First-principles data

Sc3Bi2Se (Immm) by r²SCAN -> ΔE_f -1.13 eV/atom
MoBiAsO6 (C2) by HSE -> ΔE_f -1.52 eV/atom